Simulation summary

Calculations on the antiperovskite Co3ZnC (100) surface (outermost layer CoZn, subsurface Co2C) with r²SCAN yield a WF of 4.5 eV. Calculations on the cubic NbCoIrZn (100) surface [#216] (outermost layer NbZn, subsurface CoIr) with r²SCAN yield a WF of 3.9 eV. With r²SCAN, we obtain for the monoclinic Ca2MgRuO6 (001) surface [#14] (outermost layer 2 O, subsurface MgRu) a WF of 5.4 eV. Calculations on the orthorhombic V4SiC2 (130) surface [#63] (outermost layer Si, subsurface V) with r²SCAN yield a WF of 4.5 eV.